First-principles data

At the GGA-PBEsol level, CaAg$_4$ZnGa$_2$ intermetallic in R-3m, no. 166 shows an E$_f$ of -0.15 eV per atom. According to GGA-PBEsol, sodium lithium calcium bromide (NaLiCaBr$_4$) in Cm, no. 8 has an E$_f$ of -1.87 eV per atom. According to WC, ordered CoAl$_{0.75}$Ga$_{1.25}$ in P-43m, no. 215 (remark: doubtful: it includes the strain energy of another functional's geometry) has an E$_f$ of -0.23 eV per atom. According to HSE, Cd4As3P5 in P1 has an E$_f$ of -0.15 eV per atom.